Computed values

Within r2SCAN, a substitutional In impurity at the Mo site in ε-MoO₃ (1-in-8 replacement) (remark: doubtful: it includes the strain energy of another functional's geometry) is found to have a substitution energy of 7.48 eV.
Within r2SCAN, orthorhombic Ba₃Pd₂Cd₂ (space group #71) is found to have a lattice constant a of 4.557 Å, a lattice constant b of 4.711 Å, a lattice constant c of 21.22 Å, a density of 6.194 g/cm³, a mean distance to the nearest neighbour of 3.079 Å and a mean distance from Ba to its 7 nearest neighbours of 3.484 Å.
A substitutional Zr impurity at the W site (15-fold site) in monoclinic W₅Si₃ (space group #15) (1-in-20 replacement) was studied in r2SCAN, where its lattice constant b equals 9.652 Å, its lattice constant c equals 4.964 Å, its mean distance from the doped site to its 15 nearest neighbours equals 2.919 Å and its change in volume per atom equals 1.252 %.
triclinic LiLuSeS (space group #1) was studied in PBEsol, where its mean electronic relative permittivity equals 6.791 and its long-wavelength refractive index (mean over directions) equals 2.606.
A substitutional Zr impurity at the W site in trigonal TiWP₂ (space group #164) (1-in-9 replacement) was studied in AM05, where its density of states within about 0.4 eV of the Fermi level equals 0.514 states/eV per atom.
orthorhombic Co₁₀NiPtAl₄ (space group #44) was studied in PBEsol, where its formation energy equals -0.26 eV per atom.
Within HSE06, a (110)-oriented tetragonal TiRu₃RhAl₃ surface (space group #99) (6.4 Å thick film) is found to have a work function of 4.66 eV.
a (010)-oriented monoclinic Sn₅S₆ surface (space group #12) (11.2 Å thick film) was studied in r2SCAN+rVV10, where its surface energy equals 0.53 J/m².